CdO (space group P3m1), at T = 300 K | DFT (r2SCAN) | median phonon mean free path for heat conduction 24 nm | κ-weighted median phonon speed 1.6 km/s | median τ of heat-carrying phonons 14 ps
MgNbO6Ta (space group P2_12_12), at T = 300 K | DFT (r2SCAN) | median phonon mean free path for heat conduction 53 nm | κ-weighted median phonon speed 3.0 km/s | median τ of heat-carrying phonons 17 ps
GeSiON2 (space group P21), at 300 K | DFT (r2SCAN) | median phonon mean free path for heat conduction 290 nm | κ-weighted median phonon speed 4.4 km/s | median τ of heat-carrying phonons 50 ps
Ca3InN3 (space group Cmcm), at T = 600 K | DFT (r2SCAN) | median phonon mean free path for heat conduction 22 nm | κ-weighted median phonon speed 3.3 km/s | median τ of heat-carrying phonons 4.9 ps